| formula | case | method | remark | result |
|---|---|---|---|---|
| Si(110) with a single hydrogen atom chemisorbed on each first-layer silicon atom | etch step (*Si)(*SiH)2SiI + I2(g) → (*Si)(*SiH)SiI2 + *SiHI (I2 breaking the Si-Si chain bond), 1.25 nm² slab model | r2SCAN+rVV10 | - | outward dipole moment of the cell with the products adsorbed, relative to the unreacted surface -0.11 e Å |
| Ge(111) with a single hydrogen atom chemisorbed on each first-layer germanium atom | etch step (*Ge)GeH(OH)2 + HF(g) + H2O(g) → *GeH + GeHF(OH)2(g) + H2O(g) (HF breaking the last Ge-Ge back bond, with H2O as the proton's relay), 1.25 nm² slab model | r2SCAN+rVV10 | - | change in supercell dipole along the outward surface normal, from the pre-reaction surface to the post-reaction surface free of gaseous products 0.03 e Å |
| clean GaP (001) 2×4 mixed-dimer structure | reaction Si2H6(g) → SiH3* + SiH3* (dissociative adsorption; SiH3 goes to the Ga atom and SiH3 to the P atom) at the two atoms of one dimer (bare Ga and bare P), lateral cell size 2.36 nm² | r2SCAN+rVV10 | - | surface-normal dipole of the simulation cell at the TS minus that of the surface before reaction (positive outwards) -0.35 e Å; q_Hirshfeld(reacting Ga) at the TS 0.11 e; q_Hirshfeld(reacting P) at the TS -0.10 e |
| H-covered AlN(0001) surface | reaction B(C2H5)3(g) + H* → B(C2H5)2* + C2H6(g) (exchange with a surface group; the molecule's C atom bonds to the surface group's H atom, and the rest of the molecule stays on the surface) at a surface Al atom, H atop 3 of 4 outermost atoms, 1.00 nm² lateral cell | r2SCAN+rVV10 | - | surface-normal dipole of the simulation cell at the TS minus that of the surface before reaction (positive outwards) 0.77 e Å; change in slab dipole per cell along the outward normal from before to after the step, once any volatile product has left 0.59 e Å |
| α-cristobalite SiO₂ (101) slab, NH₂ coverage 4.9 nm⁻² | etch step (*O)3Si(NH2) + H2O(g) → (*O)2Si(NH2)(OH) + *OH (H2O breaking the Si-O back bond), 1.63 nm² slab model | r2SCAN+rVV10 | the surface is metastable, as it has a lower form | outward dipole moment of the cell with the products adsorbed, relative to the unreacted surface 0.00 e Å |
| hydroxylated α-Al₂O₃(0001) surface bearing 15.3 bridging OH per nm² | reaction O-H* + O-Si(OH)3* → (O)2Si(OH)2* + H2O (condensation; following O-H* + SiCl4 → O-SiCl3* + HCl and then O-SiCl3* + H2O → O-SiCl2(OH)* + HCl and then O-SiCl2(OH)* + H2O → O-SiCl(OH)2* + HCl and then O-SiCl(OH)2* + H2O → O-Si(OH)3* + HCl; the grafted Si is bonded to one O of the surface), lateral cell size 1.37 nm² | r2SCAN+rVV10 | - | change in slab dipole per cell along the outward normal from before to after the step, once any volatile product has left 0.75 e Å |
| Si0.5Ge0.5(100), with OH on each dimer's Si and H on its Ge, on alternate sides of the row | etch step (*Ge)(*GeH)(*Si)Si(OH) + HBr(g) → (*Ge)(*Si)SiBr(OH) + *GeH2 (HBr breaking the Si-Ge dimer bond), at the Si that starts bonded to O at 1.66, Si at 2.36, Ge at 2.40 and Ge at 2.46 Å, whose 2.46 Å bond breaks, 1.22 nm² cell | r2SCAN+rVV10 | one random arrangement of the alloy | change in supercell dipole along the outward surface normal, from the pre-reaction surface to the post-reaction surface free of gaseous products -0.08 e Å |
| clean AlN(11-20) | neutral Mg atom on Al's site, 1.07 nm² cell | r2SCAN+rVV10 | - | change in the cell's outward dipole (with Mg in the top atomic layer, from the slab with Mg in the fifth atomic layer) 0.21 e Å; change in the cell's outward dipole (with Mg in the second atomic layer, from the slab with Mg in the fifth atomic layer) 0.25 e Å; change in the cell's outward dipole (with Mg in the fourth atomic layer, from the slab with Mg in the fifth atomic layer) 0.27 e Å |